Calculated properties

Calculations on Li4MoO4 (I4/m) with DFT (PBEsol) yield a formation energy of -1.95 eV per atom.

With DFT (PBEsol), we obtain for ordered Ge0.9Si0.1 (R3m, no. 160) a formation energy of 0.01 eV per atom.

Calculations on MgB2TiO6 (R-3, no. 148) with SevenNet-0 (machine-learned potential) yield a formation energy of -2.72 eV per atom.

Calculations on CaTiO3 (R3m, no. 160) with WC (remark: doubtful: it includes the strain energy of another functional's geometry) yield a formation energy of -3.20 eV per atom. In the lab, CaTiO3 (Pnma) shows a formation enthalpy of -3.447 eV/atom.